compound & symmetry & theory & remark & result \\
\hline
Nb2CuZn & P4/mmm & r2SCAN & - & unscreened plasma energy of free electrons 5.66 eV; least unscreened plasma energy over polarisations 4.37 eV; lowest plasmon 16.07 eV; sunlight absorbed by an opaque piece 38 %; daylight through a 10 nm film 23 %; width of hyperbolic range 0.00 eV \\
tetragonal Al$_2$Ca$_5$Sn & I4/mcm & r2SCAN & - & shear modulus 20.0 GPa; Young's modulus 49.4 GPa; Poisson ratio 0.24; density 2.48 g/cm³; hydrostatic bulk modulus 31.2 GPa; universal anisotropy index 0.77 \\
rhombohedral platinum sesquisulfide & R$\bar{3}$m & r2SCAN+rVV10 & metallic, and in good metals electrons carry most of the heat & bulk over shear modulus 1.53; longitudinal sound speed 3.51 km/s; transverse sound speed 2.08 km/s; mean sound speed 2.30 km/s; Debye temperature 261 K; minimum lattice thermal conductivity 0.62 W/(m K) \\
monoclinic AgSeTe$_2$Y$_4$ & P2/m & r2SCAN+rVV10 & - & colour CIELAB (L*) 63; colour CIELAB (a*) 3; colour CIELAB (b*) 7; colour CIELAB (C*) 8 \\